DFT results

SnGeO<sub>2</sub> (space group I4mm) was studied in vdW-DF-C09, where its ΔE relative to the P4/nmm configuration equals 1.168 meV/atom. Within SevenNet-0 (machine-learned potential), YInN<sub>2</sub> (space group P4/mmm) is found to have a ΔE relative to the P4/nmm configuration of -25.19 meV/atom. Within PBE+D3(BJ), Ca2TeSe (space group P4/mmm) is found to have a ΔE relative to the P4/nmm configuration of 0.395 meV/atom.